Simulation summary

Formula; Symmetry; Case; Method; Calculated energy gap [eV]
SnGeSi6; No. 111; external pressure of 3 GPa; PBEsol; 0.0
SnAlCu5Ag; No. 160; -; PBE+D3(BJ); 0.0